Cs$_2$Sn$_2$Cl$_5$I (space group Amm2) (-1% biaxial strain parallel to (001)) was studied in HSE06, where its minimum optical phonon frequency ω$_{min}$ at the Γ point (imaginary modes negative) equals -75.32 cm^-1.
Within r2SCAN, elemental ruthenium (Ru) ([11$\bar{2}$0] axis strained uniaxially by -3%) is found to have a minimum optical phonon frequency ω$_{min}$ at the Γ point (imaginary modes negative) of 192.8 cm^-1.
Ti$_2$HfBi (space group P4/mmm) (at the lattice parameters of Ti$_2$TaBi) was studied in HSE06, where its minimum optical phonon frequency ω$_{min}$ at the Γ point (imaginary modes negative) equals 109.1 cm^-1.
Ca$_3$MoO$_6$ (space group R3) was studied in r2SCAN, where its minimum optical phonon frequency ω$_{min}$ at the Γ point (imaginary modes negative) equals 164.2 cm^-1, its ⟨ε$_∞$⟩ equals 4.168, its orientationally averaged refractive index in the long-wavelength limit equals 2.042 and its refractive index difference n$_e$ − n$_o$ equals -0.018.
HP3-silicon(IV) sulfide ([100] axis strained uniaxially by -0.5%) was studied in PET-OMat-S (machine-learned potential), where its minimum optical phonon frequency ω$_{min}$ at the Γ point (imaginary modes negative) equals 108.6 cm^-1.
Within HSE06, Sr$_2$Se$_3$ (space group I4$_1$md) is found to have a minimum optical phonon frequency ω$_{min}$ at the Γ point (imaginary modes negative) of 10.63 cm^-1.
InGa$_3$PSb$_2$As (space group Pmm2) ([001] axis strained uniaxially by -2%) was studied in SevenNet-l3i5 (machine-learned potential), where its minimum optical phonon frequency ω$_{min}$ at the Γ point (imaginary modes negative) equals 56.38 cm^-1.
lithium indium disulfide (LiInS$_2$) (space group P$\bar{4}$m2) was studied in PBEsol, where its minimum optical phonon frequency ω$_{min}$ at the Γ point (imaginary modes negative) equals 92.33 cm^-1, its ⟨ε$_∞$⟩ equals 5.204 and its orientationally averaged refractive index in the long-wavelength limit equals 2.281. Measurements on LiInS2 (Pna21) find a refractive index of 2.0609 (at 10600 nm, greatest principal value).